DFT results

Task: estimate the ωB97X-D3(BJ) result for the exchange reaction PtCl2(CO)2(g) + GeH4(g) → PtHCl(CO)2(g) + GeH3Cl(g).
Answer: reacting Pt-Cl bond length in reactant 1 2.28 Å, Mayer bond index for the Pt-Cl bond that reacts in the first reactant 0.81, Pt Hirshfeld charge (first reactant) 0.33 e, d(Ge–H) of the reacting bond in the second reactant 1.53 Å, second-reactant Mayer bond order for the Ge–H bond that undergoes reaction 0.96 and Ge Hirshfeld charge (reactant 2) 0.24 e